DFT results

trigonal Ag7Ga2 in P-3m1 | r2SCAN meta-GGA | volumetric mass density: 9.667 g/cm3 | avg. NN distance rNN: 2.747 angstrom | a: 4.578 angstrom | cell parameter along the c axis: 8.466 angstrom | mean bond length between the Ga site and its 8 nearest neighbours: 2.787 angstrom
CuI2 in C2/m | DFT-LDA | calculated VBM–CBM gap: 0.0 eV
orthorhombic ZrTi5Ga2O2 in Amm2 | vdW-DF-cx | D(E) averaged from about 0.2 eV below to about 0.2 eV above EF: 0.636 states/eV per atom
tetragonal Ta4Pd in I4/m, at a pressure of 5 GPa | HSE06 hybrid DFT | V/N: 17 Å³/atom
rhombohedral YGaO3 in R3c | MACE-MPA-0 (machine-learned potential) | lowest Γ-point phonon frequency excluding acoustic modes (imaginary reported as negative): 149.9 1/cm
orthorhombic CsUAuTe3 in Cmcm, (010) biaxial strain, ε = +2.4% | v2-sregTM | magnetic moment: 0.3 μB/atom
monoclinic InAl2GaSb3As in Pm, +2% equibiaxial strain in (001), other strain components zero | r2SCAN meta-GGA | E(ε) − E(0): 8.963 meV atom⁻¹ | ⟨σ∥⟩ (tension positive): 2.385 GPa
rhombohedral CsDyO2 in R-3m | SevenNet-0 (machine-learned potential) | bulk modulus B0: 78 GPa